Calculated properties

Compound, Space group, System, Method, Remark, eQV_zz/h for ⁶¹Ni [MHz]
monoclinic HfO2, P21/c, "Ni on Hf's site, charge -1, spin 1/2, about C1 symmetry, nucleus: Ni with 6 O at 1.86 to 2.22 Å, part of the defect and with the most spin", DD-PBE0 on HSE06 geometries, not checked against measurements; the ground state is unsure, -38.0